interstitial hydrogen near the interface between amorphous HfO$_{2}$ and monolayer WS$_{2}$, 0.4 Å into the monolayer WS2 from interface 2, bonded to 1 O at charge +1, bonded to 1 Hf at charge -1; r2SCAN+rVV10 (remark: one site in one model; one charge is only metastable; the same calculation in HSE06 missed its lab check); transition level above valence band of monolayer WS2 (+1/0) 3.75 eV; transition level above valence band of monolayer WS2 (+1/-1) 2.40 eV